Ti2GaN (P63/mmc), Zr substituting for Ti, 1 in 16
functional: rev-vdW-DF2
remark: doubtful: it includes the strain energy of another functional's geometry
substitution energy: 0.42 eV